Computed values

Crystal	Symmetry	System	Functional	Result
Ca2LaO6Ru	R-3, #148	in the Sr2LaRuO6 lattice	r2SCAN	mean distance to the nearest neighbour 2.118 Å; mean distance from the Ca site to its 6 nearest neighbours 2.451 Å
AlCo	Pm-3m, #221	in the RuAl lattice	PBEsol	mean distance to the nearest neighbour 2.577 Å; mean distance from the Co site to its 8 nearest neighbours 2.577 Å
Nb2SnMoS8	-	sheet	PBE	mean distance to the nearest neighbour 2.461 Å; height between the outermost atoms 3.188 Å; lattice constant a 6.984 Å; lattice constant b 11.45 Å; mean distance from the Sn site to its 6 nearest neighbours 2.621 Å
Nd2HgGeO6	P4/mmm	on the lattice of Nd2HgSiO6	PBEsol	mean distance to the nearest neighbour 2.069 Å; mean distance from the Ge site to its 2 nearest neighbours 1.753 Å